free-standing (-111) slab of monoclinic (P21/c) HfO2 with 6 cation layers, bare; r²SCAN+rVV10 (remark: not checked against measurements); average bond length of 2-fold coordinated surface O: 1.97 Å; mean Bader charge of 2-coordinate oxygen at the surface: -1.21 e; average bond length of 3-fold coordinated surface O: 2.13 Å; mean Bader charge of 3-coordinate oxygen at the surface: -1.33 e; average bond length of 4-fold coordinated surface O: 2.18 Å; mean Bader charge of 4-coordinate oxygen at the surface: -1.35 e